Calculated properties

Task: estimate the transition-state theory on r²SCAN+rVV10 result for the reaction O-H* + Ru(EtCp)2 → O-Ru(EtCp)* + EtCpH (Ru(EtCp)2 = bis(ethylcyclopentadienyl)ruthenium) at a full inhibitor layer of bis(dimethylamino)dimethylsilane (bound by SiMe2(NMe2)2 + H* → SiC4H12N* + C2H7N; 2.0 per nm²) on β-Si₃N₄(0001) with 6.0 OH/nm² and 6.0 NH/nm² (cell footprint 1.50 nm², gas pressure set to 10 Pa) (remark: not checked against measurements; from a constrained structure, not a true saddle; the slab has a lower form; with estimated vibrations).
Answer: Arrhenius E_a of the reaction from the adsorbed state at 250 °C 4.09 eV, log10(A / s⁻¹) for the reaction from the adsorbed state at 250 °C 13.2, decadic logarithm of the rate coefficient in s⁻¹ for reaction out of the adsorbed state at 250 °C -26.2 and log10 γ (γ = reaction probability per collision) at 250 °C -39.9

Q: What does transition-state theory on rev-vdW-DF2//r²SCAN+rVV10 give for the reaction C2H3O2* + H2 → AcOH + H* at a full inhibitor layer of acetic acid (bound by AcOH + OH* → C2H3O2* + H2O; 0.7 per nm²) on SiOCH model surface of methylated a-SiO₂ (2.8 Si-CH₃/nm², 1.4 OH/nm²) (cell footprint 1.45 nm², gas pressure set to 10 Pa) (remark: r2SCAN+rVV10 missed its lab check on layers' densities and losses; one patch of a glass that a learned potential made; the slab may have a lower form)?
A: The Arrhenius E_a of the reaction from the adsorbed state at 250 °C is 1.44 eV, the decadic logarithm of the rate coefficient in s⁻¹ for reaction out of the adsorbed state at 250 °C is -4.3, the log10(k_rev/s⁻¹) at 250 °C is 4.8 and the log10 γ (γ = reaction probability per collision) at 250 °C is -16.9.

Q: What does transition-state theory on optB88-vdW//r²SCAN+rVV10 give for the reaction Ru(dmpd)2 → C14H21Ru* + H* (by C-H scission; Ru(dmpd)2 = bis(2,4-dimethylpentadienyl)ruthenium) at a full inhibitor layer of acetylacetone (enol) (bound by Hacac → C5H7O2* + ½ H2; 2.5 per nm²) on clean ruthenium (0001) surface (cell footprint 1.57 nm², gas pressure set to 10 Pa) (remark: not checked against measurements; an unconfirmed saddle; the inhibitors move aside, over an unknown barrier; with estimated vibrations)?
A: The Arrhenius E_a of the reaction from the adsorbed state at 250 °C is 0.91 eV, the decadic logarithm of the rate coefficient in s⁻¹ for reaction out of the adsorbed state at 250 °C is 3.6, the log10(k_rev/s⁻¹) at 250 °C is 9.0 and the log10 γ (γ = reaction probability per collision) at 250 °C is -6.8.